- fluorinated wurtzite ZnO(0001), with 5.6 bridging F per nm², surface F atom (bonded to Si of the adsorbate; 0.7 Å above the adsorbate-free surface's top heavy atom) beside reacted SiMe3Cl (split into C3H9FSi (with F from the slab, with no bond to the surface) and Cl (on Zn)), coverage 0.92 per nm²: r²SCAN on r²SCAN+rVV10 geometries (remark: the slab has an unscreened polarization field; other products may be lower) ground-state q_Bader(F) -0.87 e, net Bader charge of the core-ionized fluorine atom, core-hole charge included -0.08 e